Computed values

## barium strontium tin selenide BaSrSn₂Se₆ (space group No. 44)
BLYP results
formation energy from the elements: -1.00 eV per atom

## Cu2GaScO4 (space group P-3m1)
DFT (PBEsol) results
lowest zone-center optical phonon frequency (negative if imaginary): 42.97 cm-1
one-third of the trace of the high-frequency dielectric tensor: 6.064

## intermetallic WMo₂ (space group No. 69)
DFT (PBEsol) results
cell parameter a: 3.139 Å
b-axis length: 4.439 Å
length of lattice vector c: 13.34 Å
ρ: 13.43 g/cm3
mean NN distance: 2.715 Å

## wurtzite gallium phosphide, (0001)-plane biaxial strain: +1.5%
PBE+D3 results
energy difference ΔE with respect to the unstrained lattice: 5.496 meV per atom
average of the two in-plane principal stresses (tension taken as positive): 2.735 GPa

## copper (space group No. 63)
PBE+D3(BJ) results
calculated bandgap: 0.00 eV
measured: Cu (phase not stated): band gap = 0 eV (a metal, no gap)

## zinc-blende ZnS (space group No. 216), ε = -2.4% along [110], all other strain components zero
RPBE results
calculated lowest direct bandgap: 2.182 eV
measured: unstrained ZnS (sphalerite, F-43m): band gap = 3.6 eV (at Γ)

## tetragonal barium titanate (space group No. 99)
GW (G0W0 from LDA) results
calculated bandgap: 3.38 eV
measured: band gap = 3.3 eV (n-type)

## Ga2AlP3 (space group P3m1)
DFT (PBEsol) results
me*: 0.36 m_0